Computed values

At the PBEsol level, Sn substituting for In (site 2 of 4) in In4N3P (P3m1) (1 in 16) shows a substitution energy of 0.6 eV. At the LDA level, an In-for-Na substitution (6-fold site) in Na2AuSn3 (P63/mmc, no. 194) (sublattice concentration 1/8) (remark: doubtful: it includes the strain energy of another functional's geometry) shows a substitution energy of 0.9 eV. According to r2SCAN, a Sn-for-Sb substitution (next to 3 Pt) in Ba2PtCuSb2 (P-6m2, no. 187) (sublattice concentration 1/8) has a substitution energy of 0.9 eV. According to r2SCAN, Ag substituting for Pd (site 2 of 4) in Pd9Au2Zn (P4/mmm) (1 in 36) has a substitution energy of -0.1 eV. At the LDA level, Cu substituting for Rh in Rh2Pd (I4/mmm) (1 in 18) (remark: doubtful: it includes the strain energy of another functional's geometry) shows a substitution energy of 0.2 eV. According to rev-vdW-DF2, a Ga-for-Al substitution (site 3 of 4) in Ti3Al7 (P-1, no. 2) (sublattice concentration 1/21) (remark: doubtful: it includes the strain energy of another functional's geometry) has a substitution energy of 0.0 eV. At the PBEsol level, a Bi-for-Si substitution in Ba2CuSi2O7 (P-421m, no. 113) (sublattice concentration 1/8) shows a substitution energy of 7.6 eV. According to PBEsol, an Y-for-Ta substitution in Hf2TaS4Se2 (P3m1, no. 156) (sublattice concentration 1/4) (remark: doubtful: it includes the strain energy of another functional's geometry) has a substitution energy of -2.2 eV. At the r2SCAN level, a W-for-Zr substitution in MgSc2Zr (P4/mmm, no. 123) (sublattice concentration 1/8) shows a substitution energy of 1.1 eV. According to r2SCAN, an Al-for-Co substitution in Ta4RhCo (P4/mcc, no. 124) (sublattice concentration 1/4) has a substitution energy of 0.6 eV. At the vdW-DF-cx level, an O-for-N substitution (site 1 of 4) in ordered Sc0.125In0.875N (C2/m, no. 12) (sublattice concentration 1/16) (remark: doubtful: it includes the strain energy of another functional's geometry) shows a substitution energy of -2.5 eV. At the LDA level, a Ru-for-Ge substitution in GeS2 (I-42d, no. 122) (sublattice concentration 1/10) (remark: doubtful: it includes the strain energy of another functional's geometry) shows a substitution energy of 1.7 eV. According to rVV10, a Bi-for-Hf substitution in HfTe5 (Cmcm, no. 63) (sublattice concentration 1/6) (remark: doubtful) has a substitution energy of 2.9 eV. At the PET-OMat-S+D3(BJ) (machine-learned potential) level, a P-for-S substitution (site 2 of 3) in V2Pt2S3Se5 (Cm, no. 8) (sublattice concentration 1/6) shows a substitution energy of 0.7 eV. At the PBEsol level, a Sb-for-S substitution in InS (Pnnm, no. 58) (sublattice concentration 1/16) (remark: doubtful: it relaxed to a cell whose proportions differ from the given one's by over 8%) shows a substitution energy of 2.2 eV. According to vdW-DF2, Pb substituting for In (next to 9 In) in CoIn8 (P31m) (1 in 24) (remark: doubtful: it includes the strain energy of another functional's geometry) has a substitution energy of -0.1 eV. At the PBEsol level, Ge substituting for P in Tl3PO4 (P63) (1 in 4) shows a substitution energy of 4.4 eV. At the r2SCAN+rVV10 level, S substituting for O (2-fold site) in Ba5Cr5O14 (P-3m1) (1 in 14) (remark: not the ground state) shows a substitution energy of 2.2 eV. At the MACE-MPA-0 (machine-learned potential) level, a W-for-Ti substitution (14-fold site) in Ti2Pt2Cu2InAl (P-4m2, no. 115) (sublattice concentration 1/8) shows a substitution energy of 2.5 eV. At the SevenNet-0 (machine-learned potential) level, a Se-for-S substitution (next to 3 Hf and 3 Zr) in HfZr3C2S2 (P3m1, no. 156) (sublattice concentration 1/8) shows a substitution energy of 0.7 eV. At the r2SCAN+D3(BJ)-ATM level, Cu substituting for Zn in Zn2SiO5 (Cm) (1 in 8) shows a substitution energy of 2.4 eV. According to PBEsol, Ga substituting for Si in La2Fe2GeSi (P4mm) (1 in 4) has a substitution energy of 1.1 eV. At the r2SCAN+rVV10 level, Br substituting for S (site 1 of 2) in Hf3ZrS2Se6 (P3m1) (1 in 8) shows a substitution energy of 0.5 eV. According to SevenNet-0 (machine-learned potential), Bi substituting for Ge in PdGeS3 (C2/m) (1 in 6) (remark: doubtful: it includes the strain energy of another functional's geometry) has a substitution energy of 1.0 eV.